First-principles data

Q: What does r2SCAN+D3(BJ) give for C substituting for Se (site 2 of 3) in Cu2CdSiSe4 (Pmn21) (1 in 16) (remark: doubtful: it includes the strain energy of another functional's geometry)?
A: The energy of substitution is 3.53 eV.

Q: What does DFT-LDA give for Cu-site Co in tetragonal Pt3Cu2Al10 (I4/mmm, no. 139) (1 in 4) (remark: doubtful: it includes the strain energy of another functional's geometry)?
A: The energy of substitution is -0.46 eV.

Task: estimate the vdW-DF2 result for Mo-site Ta in Cr3Si-type Mo3Si (1 in 24) (remark: doubtful: it includes the strain energy of another functional's geometry).
Answer: energy of substitution -0.23 eV

Q: What does r2SCAN meta-GGA give for Cd-site Cr in wurtz-stannite Cu2CdSiS4 (1 in 4)?
A: The energy of substitution is 0.42 eV.

Task: estimate the HSE06 hybrid DFT result for C-site S in cubic Cr23C6 (Fm-3m, no. 225) (1 in 6).
Answer: energy of substitution 0.55 eV

Q: What does r2SCAN+D3(BJ)-ATM+SOC give for Zr substituting for Hf in Hf2Pt9Zn (P4/mmm) (1 in 8) (remark: doubtful: it includes the strain energy of another functional's geometry)?
A: The energy of substitution is 0.15 eV.

Q: What does GGA-PBEsol give for Rh-site Ru (site 1 of 2) in tetragonal IrRh3 (I4/mmm, no. 139) (1 in 24)?
A: The energy of substitution is 0.05 eV.

Task: estimate the r2SCAN meta-GGA result for Zr-site Sn in cubic K2ZrTaO6 (Fm-3m, no. 225) (1 in 4).
Answer: energy of substitution 5.84 eV

Task: estimate the r2SCAN+D3(BJ)-ATM result for Te-site Bi (site 2 of 3) in monoclinic Cd4HgSe2Te3 (Cm, no. 8) (1 in 9).
Answer: energy of substitution 1.44 eV

Task: estimate the r2SCAN+rVV10 result for In-site Cd (site 6 of 6) in orthorhombic In6P2AsSb3 (Pmm2, no. 25) (1 in 12).
Answer: energy of substitution 0.65 eV

Task: estimate the GGA-PBEsol result for In-site Ge (site 1 of 3) in tetragonal IrIn6 (P4/mmm, no. 123) (1 in 24) (remark: doubtful).
Answer: energy of substitution 0.14 eV

Task: estimate the GGA-PBEsol result for Mg-site Ba in cubic MgRh2 (Fd-3m, no. 227) (1 in 8) (remark: doubtful).
Answer: energy of substitution 1.03 eV

Task: estimate the GGA-PBEsol result for Sc substituting for Ta (site 2 of 3) in Ta3Nb2VC6 (P3m1) (1 in 12).
Answer: energy of substitution -0.75 eV

Task: estimate the BEEF-vdW result for Zr-site Ti in triclinic Hf2ZrS4Se2 (P1, no. 1) (1 in 4).
Answer: energy of substitution 0.91 eV

Task: estimate the r2SCAN-L result for Ge-site Zn (4-fold site) in tetragonal Sc2Ni4GaGe3 (P-4m2, no. 115) (1 in 12) (remark: doubtful: it includes the strain energy of another functional's geometry).
Answer: energy of substitution 0.45 eV

Task: estimate the HSE06 hybrid DFT result for Ni-site Ag (site 1 of 2) in tetragonal PtNi2Cu3Al6 (P4mm, no. 99) (1 in 8) (remark: doubtful: it includes the strain energy of another functional's geometry).
Answer: energy of substitution 1.70 eV

Q: What does GGA-PBEsol give for Sc-site Hf (10-fold site) in monoclinic Sc3FeSi3 (C2/m, no. 12) (1 in 18)?
A: The energy of substitution is -0.09 eV.

Task: estimate the GGA-PBEsol result for N-site O (next to 1 Hf and 5 Zr) in tetragonal ordered Hf0.6Zr0.4N (I4/mmm, no. 139) (1 in 25).
Answer: energy of substitution -1.32 eV

Q: What does r2SCAN+rVV10 give for Ti substituting for Zr (12-fold site) in Zr3Ni4Si4 (Immm) (1 in 9)?
A: The energy of substitution is 0.45 eV.

Q: What does HSE06+D3(BJ) give for Se-site Cl (site 1 of 3) in monoclinic TaSn3S4Se4 (Pm, no. 6) (1 in 8)?
A: The energy of substitution is -0.75 eV.

Task: estimate the DFT-LDA result for In-site Cd in rhombohedral InGaAl2O6 (R-3, no. 148) (1 in 4) (remark: doubtful: it includes the strain energy of another functional's geometry).
Answer: energy of substitution 2.97 eV

Task: estimate the HSE06 hybrid DFT result for Ga substituting for B (7-fold site) in FeB4 (P63/mmc) (1 in 32) (remark: doubtful).
Answer: energy of substitution 2.55 eV

Q: What does HSE06 hybrid DFT give for Zn substituting for Cd in FrCdCl3 (Pm-3m) (1 in 8) (remark: doubtful: it includes the strain energy of another functional's geometry)?
A: The energy of substitution is 0.30 eV.

Q: What does r2SCAN meta-GGA give for Li-site Al in lithium niobite (LiNbO2) (1 in 8)?
A: The energy of substitution is 3.69 eV.

Q: What does r2SCAN meta-GGA give for Pd substituting for Ag in Sr4Ag (R-3m) (1 in 7)?
A: The energy of substitution is -1.13 eV.

Q: What does r2SCAN meta-GGA give for Ag substituting for Si in Nb3Si2 (P4/mbm) (1 in 12)?
A: The energy of substitution is 2.28 eV.

Task: estimate the r2SCAN meta-GGA result for Ge-site Al in cubic Sr2ZrGeO6 (Fm-3m, no. 225) (1 in 4) (remark: doubtful).
Answer: energy of substitution -1.51 eV

Q: What does HSE06 hybrid DFT give for Rh-site Cu (next to 2 Al and 10 Rh) in cubic Rh7Al (Fm-3m, no. 225) (1 in 28) (remark: doubtful)?
A: The energy of substitution is 0.49 eV.

Task: estimate the HSE06 hybrid DFT result for Ti-site Pb in C54-TiSi2 (1 in 12).
Answer: energy of substitution 6.27 eV

Q: What does r2SCAN meta-GGA give for As-site Ge (site 2 of 3) in triclinic In6N2PAs3 (P1, no. 1) (1 in 6)?
A: The energy of substitution is 1.18 eV.

Task: estimate the r2SCAN meta-GGA result for Nb-site Cr in double perovskite Sr2AlNbO6 (1 in 4) (remark: doubtful).
Answer: energy of substitution 4.92 eV

Q: What does MACE-MPA-0 (machine-learned potential) give for Si-site Zn in hexagonal Ti5Si3 (P6_3/mcm, no. 193) (1 in 18)?
A: The energy of substitution is 1.90 eV.